Calculated properties

Compound	System	Functional	Remark	Result
low-density amorphous InGaZnO4 (5.24 g/cm³)	O atom (bonded to 2 Ga and 1 Zn at 1.83 to 2.06 Å), pristine structure from quench run 4	r2SCAN with semicore states	such values missed their lab check; a learned potential made the glass	¹⁷O quadrupole coupling constant (C_Q) 4.43 MHz
SiO2 (amorphous, ordinary density, from bond switching)	reaction Si-O + H2O → Si-OH + H-O of one molecule with one Si-O bond, attack at the Si of one SiO4 unit, 1.6 Å bond taken as typical, leaving O shared by 2 Si with a bridging angle of 156°	PBE0-D3(BJ) on r2SCAN+rVV10 geometries	the same calculation in r2SCAN+rVV10 missed its lab check on reaction energies; the glass is a bond-switching model	ΔrE relative to the infinitely separated molecule and glass, negative if exoergic 0.45 eV